{"compound": "Ni3Sn4", "space_group": "C2/m", "method": "HSE06", "remark": "not checked against measurements", "G/A (ballistic) across (001) [×10¹⁵ S/m²]": 0.498, "G/A (ballistic) across (100) [×10¹⁵ S/m²]": 0.426, "G/A (ballistic) across (010) [×10¹⁵ S/m²]": 0.642, "G/A (ballistic) across (110) [×10¹⁵ S/m²]": 0.622, "G/A (ballistic) across (101) [×10¹⁵ S/m²]": 0.446, "G/A (ballistic) across (011) [×10¹⁵ S/m²]": 0.620}
{"compound": "interstitial O near the interface of SiO2 on Si0.5Ge0.5(001) strained to Si", "system": "0.3 Å into the amorphous SiO2 from interface 1, bonded to 2 Si at charge 0, bonded to 2 Si at charge -2", "method": "HSE06", "remark": "one site in one model; its rebonding leaves an atom further out short of a bond; this method missed its lab check", "defect effective U parameter centered on charge state -1 [eV]": -2.73}
{"compound": "amorphous phase of In-Ga-Zn-O with 3:1:1 cation stoichiometry", "system": "O atom (neighbours Ga at 1.98 Å (which has 4 O), In at 2.05 Å (4 O), In at 2.06 Å (5 O), Zn at 2.11 Å (4 O); 1.87 Å from the defect) at an O vacancy (charge +2; the missing O was bonded to 3 In and 1 Zn; nearest metals Zn at 2.1 Å, In at 2.3 Å, In at 2.4 Å, In at 2.6 Å and Ga at 3.8 Å)", "method": "r²SCAN ΔSCF", "remark": "not checked against measurements; a learned potential made the glass; without the cell's charged background, about 0.2 eV higher per unit of positive charge", "O 1s core-level shift (CLS) from the mean O binding energy in the pristine film [eV]": 1.48}
{"compound": "chlorinated α-Al2O3(0001) (terminal Cl density 5.1 nm⁻², bridging OH density 5.1 nm⁻²)", "system": "reaction O-H* + BCl3 → O-BCl2* + HCl (first ligand exchange), simulation cell of area 1.37 nm²", "method": "HSE06-D3(BJ)//r²SCAN+rVV10", "calculated thin-slab Eg including surface states prior to reaction [eV]": 6.88, "ε_HOMO of the starting slab relative to the vacuum level [eV]": -9.46, "lowest unoccupied orbital energy of the unreacted slab on the vacuum scale [eV]": -2.58}
{"compound": "gallium nitride", "system": "Fe at the Ga position next to Be at an interstitial site (Fe_{Ga}–Be_{i}), charge +2, spin 5/2, about Cs symmetry, nucleus: Ga with 4 N at 1.94 to 1.96 Å, 3.19 Å from the atom with the most spin, mean of 2 alike", "method": "HSE06", "remark": "the isotropic part lacks core polarization", "isotropic hyperfine parameter a(⁶⁹Ga) [MHz]": 6.38, "b(⁶⁹Ga) (axial hf term, A∥ = a + 2b) [MHz]": 1.11}
{"compound": "Pd_4/Si(100)-p(2×2), clean, asymmetric dimers", "system": "lowest-energy geometry found, no chemical reaction with the support", "method": "r²SCAN+rVV10", "remark": "this method missed its lab check; rests on an intact structure that is metastable against reacting with the surface; the flat form isn't level", "Eb = (E_slab + n E_atom − E_cluster/slab)/n [eV]": 4.58, "dissociation energy into adsorbed 2-atom and 2-atom clusters [eV]": 0.98}
{"compound": "α-quartz germanium dioxide", "system": "Pd at an interstitial site (Pd_{i})", "method": "r2SCAN", "Q_Bader(Pd), q = +3 [e]": 1.33, "Q_Bader(Pd), q = +1 [e]": 0.61, "Q_Bader(Pd), q = 0 [e]": 0.16, "Q_Bader(Pd), q = -1 [e]": 0.29, "Q_Bader(Pd), q = -2 [e]": -0.03}
{"compound": "Al3Ir", "space_group": "P6_3/mmc, no. 194", "system": "freestanding 0.46 nm (10-10) film, 4 atomic planes thick, aluminum outermost on each side", "method": "r2SCAN", "remark": "this method missed its lab check on elements' work functions; partly reconstructed from the ideal cut", "work function [eV]": 4.44}
{"compound": "amorphous In-Ga-Zn oxide (In:Ga:Zn = 3:2:1)", "system": "O atom (bonded to 1 In, 1 Ga and 1 Zn; 2.86 Å from the defect) at an O vacancy (charge 0; the missing O was bonded to 3 In; nearest metals In at 1.7 Å, In at 2.0 Å, In at 2.3 Å, Ga at 3.0 Å and Ga at 3.5 Å)", "method": "LAK on r²SCAN geometries", "remark": "such values missed their lab check; a learned potential made the glass", "C_Q (e²qQ/h) of ¹⁷O [MHz]": 2.94}
{"compound": "outward hydrogen transport at the (10-11)-oriented ruthenium surface", "system": "H adlayer at 15.1 at./nm² (10 at./cell), only the most weakly held atom starting below the surface, from its energetically preferred site within a depth of 2.15 Å to its preferred surface site", "method": "rev-vdW-DF2", "remark": "not checked against measurements; the saddle leads to a state with another adatom moved", "overall activation barrier Ea (not ZPE-corrected) [eV]": 0.45, "ΔE_ZPE (transition state minus initial state) [eV]": 0.05, "attempt frequency ν0 (T = 300 °C) [s⁻¹]": 9.4e+12}
{"compound": "CuCl2(001)", "system": "reaction Cu* + 2 Cl* + HNMe2(g) → Cu vacancy + CuCl(NMe2)(g) + HCl(g) at a top Cu atom (originally bonded to 4 Cl), 1.67 nm² cell", "method": "r²SCAN+rVV10", "remark": "this method missed its lab check on which materials etch; a lower magnetic state may exist", "ΔE_overall per atom removed [eV]": 3.56}
{"compound": "third saddle point on the path by which the OH⁻ anion cleaves the Si–N bond of the silicon nitride model compound SiF3-N(SiH3)2 in water", "system": "6 further explicit waters, etchant at 1 mol/L, associative path; at this point: 3 H transfers", "method": "ωB97M-V/SMD//B3LYP-D4", "Si-N Wiberg bond order (bond to the leaving group)": 0.50, "intrinsic atomic orbital partial charge on the central silicon atom [e]": 1.88, "IAO charge on the leaving N [e]": -1.29}
{"compound": "amorphous In-Zn oxide (In:Zn = 5:1)", "system": "O atom (bonded to 4 In; 3.44 Å from the defect) at interstitial H (charge -1; as a hydroxyl; nearest metals Zn at 2.5 Å, In at 2.6 Å, In at 2.9 Å, In at 2.9 Å and In at 3.0 Å)", "method": "r2SCAN", "remark": "not checked against measurements; a learned potential made the glass; it may ionize in a larger cell; metals trap two of the electrons, and in HSE06 such forms are almost never as stable as charge +1; without the cell's charged background, about 0.2 eV higher per unit of positive charge; with the core hole its sign may differ", "initial-state O 1s core-level binding energy shift relative to the O average in the defect-free film [eV]": 0.45, "defect-induced initial-state shift in the O 1s binding energy of the same atom [eV]": -0.02}
{"compound": "aminated monoclinic HfO2(001), with 3.8 bridging NH2 and 3.8 bridging OH per nm²", "system": "F atom (bonded to 2 Hf of the surface) of reacted F2 (split into F (on N) and F (on Hf)), coverage 0.95 per nm²", "method": "r²SCAN on r²SCAN+rVV10 geometries", "remark": "the surface is metastable, as it has a lower form; other products may be lower", "ground-state Bader charge of F [e]": -0.77, "F Bader charge (core-hole state, incl. hole charge) [e]": -0.02, "screening electrons gained by the adsorbate with the core hole (Bader count, which overstates charge transfer)": 0.21}
{"compound": "4H-silicon carbide", "system": "P at the C position next to O at an interstitial site (P_{C}–O_{i}), 4H polytype, charge 0, spin 1/2, on the quasi-cubic site of C, about C1 symmetry, nucleus: Si with 4 C at 1.88 to 1.90 Å, 2.69 Å from the atom with the most spin", "method": "HSE06", "remark": "this charge is never the stable one; probably depends on the cell's size; sensitive to the k-mesh; rough, as it's sensitive to the k-mesh; the isotropic part lacks core polarization", "isotropic hyperfine constant a(²⁹Si) [MHz]": -29.0, "²⁹Si dipolar hyperfine coupling T (A∥ = a_iso + 2T) [MHz]": -1.50}
{"compound": "SiO2 on Si(001) (model 2)", "system": "Si atom (bonded to 1 O at 1.68 Å and 3 Si at 2.36 to 2.38 Å; 1.9 Å from the defect's centre; 2.6 Å into the Si from the interface) at a regular Si-Si bond with added Cl (charge 0; spin moment 1 μB; 1.0 Å into the Si from the interface) in a stack", "method": "PBEsol ΔSCF on HSE06 geometries", "remark": "atoms' shifts narrowly missed their lab check; one small model of the interface; the mean of any spin-split line; the named bond stays whole, and another breaks; the frozen core made Si's shifts 12% too large in test molecules", "Si 2p core-level shift (CLS) referenced to the same atom in the defect-free cell [eV]": 0.05}
{"compound": "aluminum nitride", "system": "B at the Al position next to C at the N position (BAl–CN), charge +2, Cs symmetry, local vibrational mode: the highest of 2, shared by the defect's B and C", "method": "PBEsol at r²SCAN's lattice", "harmonic frequency ω [cm-1]": 1169}
{"compound": "alpha-quartz silica", "space_group": "P3_221, no. 154", "system": "F at the O position next to S at the O position (FO–SO), charge 0, spin 1/2, about C1 symmetry, nucleus: Si with 2 O at 1.62 to 1.64 Å and 1 S at 2.11 Å, with the most spin", "method": "HSE06", "remark": "this charge is never the stable one; the isotropic part lacks core polarization", "isotropic hyperfine constant a(²⁹Si) [MHz]": -1062, "²⁹Si dipolar hyperfine coupling T (A∥ = a_iso + 2T) [MHz]": -59.9}
{"compound": "protonolysis reaction SiHCl2OH(g) + H2O(g) → SiHCl(OH)2(g) + HCl(g)", "method": "CCSD(T)//ωB97X-D3(BJ)", "remark": "the same calculation in ωB97M-V missed its lab check on activation energies; part of the path wasn't followed, so the barrier may be higher", "enthalpy barrier at 298 K with respect to the free reactants on the singlet potential energy surface [kJ/mol]": 58.0}
{"compound": "gallium arsenide", "space_group": "F-43m, no. 216", "system": "ordered alloy with cadmium at a site fraction x = 1/8 on the gallium sublattice, neutral Ga7CdAs8 supercell, space group F-43m, (111)[11-2] shear, all other stress components relaxed", "method": "r2SCAN", "shear-induced dilatation at 1.4% shear strain [%]": 0.0, "shear-induced dilatation at 3.5% shear strain [%]": 0.0, "shear-induced dilatation at 7% shear strain [%]": -0.1, "shear-induced dilatation at 10.5% shear strain [%]": -0.2, "shear-induced dilatation at 14% shear strain [%]": -0.4, "shear-induced dilatation at 17.5% shear strain [%]": -0.7}
{"compound": "bare TiN(100)", "system": "N atom (bonded to 2 C and Hf) of intact adsorbed Hf(NEtMe)4, coverage 0.56 per nm²", "method": "PBEsol ΔSCF on r²SCAN+rVV10 geometries", "remark": "not checked against measurements; the hole is probably overscreened in this small cell; a charge-transfer final state, so the main line may lie higher", "core-level N 1s binding-energy shift (relative to N bonded to 2 C and Hf in gaseous Hf(NEtMe)4, after adding the adsorbate-free surface's work function) [eV]": -1.30}
{"compound": "indium phosphide", "system": "N at the P position next to a P-on-In antisite (NP–PIn), charge 0, C3v symmetry, atom: the defect's P, with 3 P as neighbours", "method": "r2SCAN", "remark": "further local modes may be missing", "single-atom spring constant k_max along the stiffest direction with all other atoms clamped [eV/Å²]": 9.34, "intermediate principal value of the onsite force-constant tensor Φii (all other atoms clamped) [eV/Å²]": 9.31, "smallest eigenvalue of the on-site force-constant matrix with all other atoms held fixed [eV/Å²]": 7.44}
{"compound": "hydroxylated monoclinic ZrO2(001) with a bridging OH coverage of 7.5 per nm², in which 3.7 OH per nm² have been replaced by Br", "system": "cell area 1.07 nm²", "method": "r²SCAN+rVV10", "mean QTAIM (Bader) atomic charge in the starting surface, surface Zr subsequently bonded to 1 added Br [e]": 2.66, "mean Bader charge of surface Zr bonded to 1 added Br, after modification [e]": 2.62, "average initial length of the Zr–O back bonds left unbroken by the modification, for surface Zr atoms that bond to 1 added Br [Å]": 2.137, "average length of the unbroken Zr–O back bonds after surface modification, for surface Zr atoms with 1 added Br attached [Å]": 2.109}
{"compound": "a-In2O3", "system": "O atom (bonded to 4 In; 3.72 Å from the defect) at interstitial H (charge -1; as a hydroxyl; nearest metals In at 2.7 Å, In at 2.8 Å, In at 2.9 Å, In at 3.2 Å and In at 3.7 Å)", "method": "LAK on r²SCAN geometries", "remark": "such values missed their lab check; a learned potential made the glass; metals trap two of the electrons, and in HSE06 such forms are almost never as stable as charge +1", "C_Q (e²qQ/h) of ¹⁷O [MHz]": 1.86}